Calculated properties

Co diffusion along the coincident-site Ru(0001)/TiN(111) heterointerface (Ti-terminated TiN), 16:13 heterointerface supercell, azimuthal angle 13.9°, misfit strain of 0.3% and 0.3% accommodated in TiN / DFT (r2SCAN) (remark: this method missed its lab check; an idealized interface) / energy of the substitutional Co above the most stable state of Co there 0.00 eV / energy of the pair of substitutional Co and a vacancy on Ru sites above the most stable state of Co there 1.67 eV / energy of the Co interstitial or interstitialcy above the most stable state of Co there 2.85 eV
the reactant complex of the gas-phase protolysis TaBr5 + CH3SH → Ta(CH3S)Br4 + HBr, singlet / r2SCAN-D4//ωB97X-D3(BJ) (remark: not checked against measurements) / enthalpy at 298 K relative to the separated reactants -67.9 kJ/mol
quartz (SiO2) (space group P3_221), phosphorus on the silicon site complexed with phosphorus on the silicon site, M_tot = 0 μ_B at q = +2, M_tot = 1 μ_B at q = +1 / HISS (remark: one charge is never the lowest (negative U); the pair isn't bound at some charges; one vibration describes it poorly; such barriers missed their lab check, and real ones can be far lower) / classical capture barrier from the configuration-coordinate curves (hole capture at charge +1) 0.27 eV
two MoSSe layers sliding from AbA BcB to AbA CaC stacking, the top one Se-Mo-S and the bottom one S-Mo-Se from below, -4% in-plane biaxial strain, sites labeled bottom to top, uppercase for anions and lowercase for cations / optB86b-vdW (remark: not checked against measurements; sensitive to the choice of valence shells) / interlayer binding energy 25.40 meV/Å² / sliding barrier 11.83 meV per unit cell / sliding barrier per area 1.425 meV/Å² / peak interlayer shear stress 402 MPa
HfSiO4 (space group I41/amd), La on Hf's site next to Ti on Hf's site, charge +1, spin 1, about C1 symmetry / DD-PBE0 on HSE06 geometries / net spin on all the Hf atoms -0.04 electrons / net spin on all the La atoms 0.01 electrons / net spin on all the O atoms 2.06 electrons / net spin on all the Si atoms -0.02 electrons / net spin on all the Ti atoms -0.01 electrons
amorphous indium-zinc oxide (1:2 In:Zn), O atom (bonded to 3 In and 1 Zn; 2.64 Å from the defect) at interstitial H (charge -1; as H on metal; nearest metals Zn at 1.6 Å, In at 1.8 Å, Zn at 2.4 Å, Zn at 2.9 Å and Zn at 3.1 Å) / HSE06 on r2SCAN geometries (remark: such values missed their lab check; a learned potential made the glass; usually not the lowest form at this charge) / quadrupole coupling C_Q of ¹⁷O 1.89 MHz
alpha-Al2O3 (space group R-3c), Ca on Al's site next to a vacancy of O, charge -1, atom: O with 3 Al at 1.79 to 1.91 Å and 1 Ca at 2.10 Å, 2.1 Å from the defect / DFT (r2SCAN) (remark: the vacancy's electrons may be shared out unevenly) / Bader charge of O (ground state) -1.62 e / change in the Bader charge of O (from the perfect crystal) 0.05 e
polar Pca2_1 Hf0.5Zr0.5O2(001) slab between the (110) faces of two tungsten electrodes shorted together, 8 cation planes thick, ordered alloy, bcc W strained to fit the film, abrupt single-domain model, polarization counted from cubic fluorite, with Mg in place of all the outermost cations and 1 O removed for each outermost cation at its top interface / RPBE on r2SCAN+rVV10 geometries (remark: not checked against measurements) / difference between the polarities in the two interfaces' mean electron barrier (polarized up minus down) -0.29 eV / energy difference between the polarities (polarized up minus down) -0.10 J/m²